We ran RPBE at r²SCAN's lattice on a substitutional O impurity at the P site next to a substitutional Zn impurity at the Ga site in zinc-blende GaP in F4̄3m, cubic (q = 0, C3v) and found that its O–Ga separation averaged over 3 neighbours of the defect's oxygen atom (64-site supercell, single-k-point sampling) is 2.046 angstrom.